{"formula": "monoclinic MoCrO3S3", "sg": "Pm", "case": "at 4.5 GPa", "xc": "LDA+U", "remark": "doubtful: so small a gap may close between the k-points", "calculated band gap [eV]": 0.1}